Calculated properties

| Compound | Symmetry | Theory | Result |
|---|---|---|---|
| Fe2PdPt | P4/mmm | DFT-r2SCAN | site magnetic moment (max.) 3.29 μB; net magnetization 1.50 T; Fermi-level spin polarization magnitude 63 %; E(lowest non-FM order) − E(FM) 59 meV per magnetic atom |
| LiTaTe2(10-13) slab | P6_3/mmc | r2SCAN+rVV10 | E_surf 0.68 J/m2 |
| CdSb2 | I4_122 | r2SCAN+rVV10 | density 6.27 g/cc; decomposition energy ΔE_d (compound minus competing phases) 20 meV per atom; cohesive energy 2.34 eV/atom |
| Ca3Y2SiS4 | C2/m | DFT-HSE06 | calculated smallest direct band-gap energy E_g,dir 0.74 eV; bandgap calculated with spin–orbit coupling (SOC) 0.67 eV |